Simulation summary

At the DD-PBE0 on HSE06 geometries level, F on O's site next to N on O's site in monoclinic ZrO2 (P21/c) (charge -1, spin 1/2, on the O site with 4 Zr at a mean 2.21 Å and the O site with 3 Zr at a mean 2.09 Å, about C1 symmetry, nucleus: Zr with 7 O at 2.06 to 2.30 Å, 5.7 Å from the atom with the most spin) (remark: hardly checked against measurements for such a metal; the orbital term is left out, and may be large; the isotropic part lacks core polarization) shows a Zr-91 spin-dipolar hyperfine constant A_dip (A∥ = A_iso + 2A_dip) of 0.52 MHz.